Calculations on the H-elimination step cyclo[C(CH$_2$CH$_3$)CH$_2$CH$_2$CH$_2$CH$_2$CH$_2$]* → cyclo[C(CH$_2$CH$_3$)CH$_2$CH$_2$CH$_2$CH$_2$CH]* + H* on an Mo(111) slab with harmonic transition-state theory on optB88-vdW//rev-vdW-DF2 (remark: the same calculation in rev-vdW-DF2 missed its lab check on barriers) yield a log10 of the forward rate constant in s⁻¹ at 200 °C of 9.7, a log10 of the forward rate constant in s⁻¹ at 300 °C of 10.2, a log10 of the forward rate constant in s⁻¹ at 400 °C of 10.5 and a lg(k$_{rev}$/s⁻¹) at 300 °C, site-normalised, unit coverages of 5.8.

With harmonic transition-state theory on RPBE//rev-vdW-DF2, we obtain for CH$_3$CH(O)CH$_2$NCH(ads) → CH$_3$CH(O)CH$_2$NC(ads) + H(ads) on Ni-terminated δ-Ni$_2$Si(100) (axes b < a < c) a log10 of the forward rate constant in s⁻¹ at 200 °C of 3.7, a log10 of the forward rate constant in s⁻¹ at 300 °C of 5.5, a log10 of the forward rate constant in s⁻¹ at 400 °C of 6.7 and a lg(k$_{rev}$/s⁻¹) at 300 °C, site-normalised, unit coverages of 5.7.